First-principles data

Calculations on FeCu (space group P4/mmm, tetragonal) with PBEsol yield a ρλ figure of merit for c-axis transport of 7.417 10⁻¹⁶ Ω m². Calculations on AlRu (space group R-3m) with PBEsol yield a ρλ figure of merit for c-axis transport of 5.616 10⁻¹⁶ Ω m². With PBE, we obtain for TcNi (space group P4/mmm, tetragonal) a ρλ figure of merit for c-axis transport of 4.767 10⁻¹⁶ Ω m². With PBE, we obtain for CoTc (space group P4/mmm, tetragonal) a ρλ figure of merit for c-axis transport of 5.782 10⁻¹⁶ Ω m². With PBEsol, we obtain for AlNi (space group P4/mmm, tetragonal) a ρλ figure of merit for c-axis transport of 7.305 10⁻¹⁶ Ω m². Calculations on RhO<sub>2</sub> (space group P4<sub>2</sub>/mnm, tetragonal) with PBE yield a ρλ figure of merit for c-axis transport of 12.13 10⁻¹⁶ Ω m². With PBEsol, we obtain for AlB2-type HfB2 (space group P6/mmm) a ρλ figure of merit for c-axis transport of 22.92 10⁻¹⁶ Ω m². With PBEsol, we obtain for SrHg (space group R-3m, rhombohedral) a ρλ figure of merit for c-axis transport of 14.68 10⁻¹⁶ Ω m².